DFT results

formula; space group; system; functional; remark; result; experiment
indium gallium aluminum arsenide (InGa3Al2As6); C2; (100) surface, thickness t = 12.1 Å; GGA-PBEsol; -; specific surface energy 0.7 J m⁻²; -
Ga6P5Sb; Cm; -; MACE-MPA-0+D3(BJ) (machine-learned potential); -; volume 21 Å³ per atom; -
vanadium tin selenide (VSnSe4); P-1; -; r²SCAN+rVV10; -; volume 23 Å³ per atom; -
cobalt phosphoselenide; Pca21; -; r²SCAN+rVV10; doubtful; orientationally averaged effective hole mass (harmonic average) 0.449 m_0; -
FrMnBr3; P63/mmc; -; r²SCAN; not the ground state; K0 15 GPa; -
Rh2CuGe; Fm-3m; neutral N interstitial, 32-atom cell, from the pure elements; HSE; doubtful: it includes the strain energy of another functional's geometry; formation energy 3.4 eV; -
In4N3As; Cm; -; r²SCAN+SOC; -; DOS near EF (about ±0.4 eV) 0.079 states/eV per atom; -
Ag-Sn compound Ag5Sn; R32; Pb_Sn, 25% Pb doping; GGA-PBEsol; -; DOS near EF (about ±0.4 eV) 0.274 states/eV per atom; -
neodymium titanium germanide (NdTiGe); P4/nmm; (001) surface, thickness t = 7.8 Å; PBEsol+SOC; doubtful: the run may have ended in a false, metastable or unconverged electronic or spin state; magnetic moment 1.1 μB per atom; -
Pd-Au-In compound PdAu2In6; Immm; -; r²SCAN; -; volume 23 Å³ per atom; -
Hf-Ag-Zn compound Hf2AgZn2; P4/mbm; (101) surface, thickness t = 10.2 Å; HSE; doubtful: it includes the strain energy of another functional's geometry; specific surface energy 1.9 J m⁻²; -
Ti-Tc-Co-Sn compound TiTcCoSn; F-43m; -; GGA-PBEsol; -; "DOS near EF (about ±0.2 eV) 0.224 states/eV per atom; ⟨vF⟩ 1.966 10⁵ m/s"; -
titanium rhodium silicide (TiRh2Si); I4/mmm; (100) surface, thickness t = 7.8 Å; HSE12s+SOC; -; theoretical Eg 0.0 eV; -
Rh-Ni compound Rh8Ni; I4/mmm; (001) surface, thickness t = 7.5 Å; HSE; -; DOS near EF (about ±0.2 eV) 1.212 states/eV per atom; -
ordered NaCl0.8Br0.2(010); C2/m; thickness t = 8.0 Å; GGA-PBEsol; -; ionization potential (IP) 6.2 eV; -
niobium zinc aluminum carbide (Nb4ZnAlC2); P-6m2; Ta_Nb (site 1 of 2), 1-in-16 replacement; HSE; -; energy of substitution 0.0 eV; -
HfO2; P42/nmc; Co substituting for Hf, 25% Co; HSE; -; "theoretical max. energy gap near EF 2.279 eV; theoretical energy of the lowest unoccupied state relative to the highest occupied state 2.120 eV; cell spin magnetic moment 5 μB; highest spin moment of any atom 3.288 μB"; HfO2 (phase not stated): band gap 6.0 eV (gate oxide)
Ca3TlN; Pm-3m; Pb substituting for Ca, 1 in 24; GGA-PBEsol; -; DOS near EF (about ±0.4 eV) 0.670 states/eV per atom; -
zirconium platinum selenide (Zr2Pt3Se10); P-3m1; Cl_Se (site 4 of 5), 1-in-30 replacement; PET-OMat-S (machine-learned potential); doubtful: it includes the strain energy of another functional's geometry; energy of substitution -0.8 eV; -
CaCu2Si; R-3m; (11-20) surface, 4.1 Å film; r²SCAN; -; specific surface energy 1.2 J m⁻²; -
Sr-Zn-Ga compound Sr4Zn3Ga; Pmm2; neutral v_Ga, 32-atom host supercell; r²SCAN; -; maximum host-atom displacement 0.203 Å; -
KLiBr2; Cmcm; neutral Br vacancy (4-fold site), 32-atom cell, from the pure elements; GGA-PBEsol; -; formation energy 4.2 eV; -
Au-Cu-Mg compound AuCu2Mg; F222; -; r²SCAN; -; volume 14 Å³ per atom; -
ordered Al2Se2.5S0.5; Cm; -; rVV10; -; volume 23 Å³ per atom; -